Ag2CuSn (space group P4/mmm) by LDA => cell volume per atom 16.2 Å³ per atom
Ga<sub>2</sub>SeTe<sub>2</sub> (space group Cc, monoclinic), (010) biaxial strain, ε = -1.5% by MACE-MPA-0 (machine-learned potential) => strain energy 2.280 meV atom⁻¹, mean in-plane stress σ<sub>∥</sub> (positive = tensile) -0.810 GPa
Cu4SSeTe2 (space group P3m1) by MACE-MPA-0 (machine-learned potential) => cell volume per atom 22.4 Å³ per atom
CoTiGe (space group P-62m, hexagonal), (0001) biaxial strain, ε = +3.6% by HSE06 (remark: doubtful) => cell volume per atom 13.7 Å³ per atom
HfZnO<sub>3</sub> (space group R-3, rhombohedral) by HSE06 => formation energy -2.77 eV per atom
Al<sub>2</sub>B (space group R-3m, rhombohedral) by r²SCAN+D3(BJ) => calculated band-gap energy 0.00 eV
CaMnAgGe2 (space group F222) by PBEsol => magnetic moment per atom 0.72 μB/atom
SrCoS2O8 (space group C2/m), on the lattice of BaCoS2O8 by r2SCAN => largest local magnetic moment (spin contribution) 2.654 μ_B
Ba<sub>2</sub>N<sub>2</sub>I (space group C2/c, monoclinic) by PET-OMat-S (machine-learned potential) => Voigt–Reuss–Hill shear modulus 16.13 GPa, Hill Young's modulus E<sub>H</sub> 40.94 GPa, Poisson's ratio ν<sub>H</sub> in the Hill approximation 0.269, longitudinal sound velocity v<sub>l</sub> (polycrystalline) 3.176 km s⁻¹, polycrystalline shear wave velocity 1.786 km s⁻¹, elastic Debye temperature θ<sub>D</sub> 194.4 K
GaCo<sub>2</sub>Ge (space group Fm-3m, cubic), (001) biaxial strain, ε = +3% by TM => cell volume per atom 12.0 Å³ per atom
SnPtRhMn (space group F-43m, cubic) by HSE06 => formation energy -0.70 eV per atom
HgLiRbF<sub>6</sub> (space group P312, trigonal) by WC (remark: doubtful: a missing or small moment may come from starting with too little spin, or none) => electronic density of states near the Fermi level (within about 0.2 eV) 1.129 states/eV per atom
AgCs<sub>2</sub>I (space group R3m, rhombohedral) by r2SCAN => cell volume per atom 57.1 Å³ per atom
Zn<sub>3</sub>Cd<sub>3</sub>S<sub>2</sub>Se<sub>4</sub> (space group P3m1, trigonal), under uniaxial strain of +0.8% in the [1-100] direction by r²SCAN+D3(BJ)-ATM => strain energy 0.278 meV atom⁻¹, axial stress under uniaxial loading (tensile positive) 0.460 GPa
InAlS<sub>2</sub>Se (space group Cc, monoclinic) by PBEsol => formation energy -0.75 eV per atom
B1 strontium oxide, under 4 GPa by PBEsol => a-axis lattice constant 5.068 Å, ρ 5.288 g/cm³, mean distance to the closest neighbouring atom 2.534 Å, d<sub>min</sub>(Sr–first shell) 2.534 Å, maximum first-shell bond length around strontium 2.534 Å, dilatation ΔV/V -3.824 % [expt.: SrO (rock-salt, Fm-3m) at ambient pressure: a = 5.134 Å, density 5.1 g/cm³]
RhZnScO<sub>4</sub> (space group Imma, orthorhombic), (100) biaxial strain, ε = -0.75% by r2SCAN => cell volume per atom 11.2 Å³ per atom
half-Heusler VCoSn (space group F-43m) by LDA => Poisson's ratio ν<sub>H</sub> in the Hill approximation 0.340, longitudinal sound velocity v<sub>l</sub> (polycrystalline) 5.633 km s⁻¹, polycrystalline shear wave velocity 2.775 km s⁻¹, elastic Debye temperature θ<sub>D</sub> 374.3 K
Al<sub>6</sub>AsP<sub>2</sub>Sb<sub>3</sub> (space group C2/m, monoclinic) by PET-OMAD-S (machine-learned potential) => formation energy -0.15 eV per atom
Cs2ZrBr3Cl3 (space group P1) by LDA => electron effective mass 1.63 m₀
FeB-type hafnium monosilicide, (100) biaxial strain, ε = +1.5% by r2SCAN => lowest ω<sub>opt</sub>(Γ) (< 0 if imaginary) 104.8 cm^-1
NiCoPd<sub>2</sub> (space group C2/m, monoclinic) by PBEsol+DMFT => largest long-lived d-shell local moment in the paramagnetic state 1.885 μ_B, max. d-shell μ<sub>inst</sub> 1.982 μ_B
VZrI<sub>6</sub> (space group P-31m, trigonal), under 8 GPa by HSE06+SOC (remark: not the ground state) => magnetic moment per atom 0.25 μB/atom
Zr6Ge2Al (space group P-62m) by PET-OMAD-S (machine-learned potential) => lowest ω<sub>opt</sub>(Γ) (< 0 if imaginary) 73.70 cm^-1
InLaCuGa2 (space group I-4m2) by PBEsol => room-temperature resistivity 19.9 μΩ-cm
BiKO<sub>2</sub> (space group C2/c, monoclinic) by r2SCAN => ε<sub>∞</sub> (isotropic average) 3.943, mean long-wavelength refractive index 1.986
TiHfGe (space group I4/mmm, tetragonal) by HSE06 => lowest ω<sub>opt</sub>(Γ) (< 0 if imaginary) 94.88 cm^-1
Al<sub>3</sub>Ni<sub>5</sub> (space group Cmmm, orthorhombic) by LDA => electronic density of states near the Fermi level (within about 0.2 eV) 0.472 states/eV per atom
VPb2Br6 (space group C2/m) by rVV10 => formation energy -1.14 eV per atom
ReWSe<sub>3</sub>Te (space group P3m1, trigonal) by rVV10 => cell volume per atom 22.4 Å³ per atom
Rb2CaMgBi2 (space group P-4m2) by PBEsol => formation energy -0.61 eV per atom
PtAsO<sub>2</sub>F<sub>6</sub> (space group Cmmm, orthorhombic) by vdW-DF2 => magnetic moment per atom 0.10 μB/atom